First-principles data

α-cristobalite SiO₂(101) surface with 4.9 single silanol groups per nm², band of the bend of OH bonded to Si (mixed with the Si-O stretch of OH bonded to Si; bend of OH bonded to B; the highest in wavenumber of 3 such; 2 modes per cell) at the reacting site before the step B-O-H* + HfCl4 → B-O-HfCl3* + HCl (earlier: BCl3 binds at O-H and loses Cl as HCl, then H2O replaces the grafted group's Cl with OH, releasing HCl (twice)), 1.6 nm² cell / r2SCAN+rVV10 (remark: such values missed their lab check in r2SCAN+rVV10) / intensity-weighted band center in the harmonic approximation 996 cm⁻¹